Calculated properties

1. UFe8Al4 (I4/mmm, #139): r2SCAN 6d-projected electron count per U site in the occupied bands 3.3, barycentre of the filled part of the U 6d band referenced to the Fermi energy -2.70 eV, 5f-projected electron count per U site in the occupied bands 2.9, barycentre of the filled part of the U 5f band referenced to the Fermi energy -0.60 eV, 3d-projected electron count per Fe site in the occupied bands 6.7, barycentre of the filled part of the Fe 3d band referenced to the Fermi energy -2.53 eV
2. Pd7Cu4Ag (C2/m, #12): r2SCAN (ρλ)_max (worst transport axis) 16.0 ×10⁻¹⁶ Ω m²